formula; case; functional; atomic-sphere magnetic moment of the NH₃ group at t = 20.8 fs [μ_B]; atomic-sphere magnetic moment of the NH₃ group at t = 44.8 fs [μ_B]; atomic-sphere magnetic moment of the NH₃ group at t = 74.8 fs [μ_B]; atomic-sphere magnetic moment of the NH₃ group at t = 113.8 fs [μ_B]
aminated monoclinic HfO2(001), with 3.8 bridging NH2 and 3.8 bridging OH per nm², then modified (added HF: 5.7 per nm²); recoil ejection of NH3 from the surface, one trajectory at 0 K in a 1.06 nm² cell, NH₃ (no covalent bonds to the surface, N 0.73 Å under the highest atom) recoiling as a whole along the outward normal with 0.6074 eV; r²SCAN molecular dynamics; 0.00; 0.00; 0.00; 0.00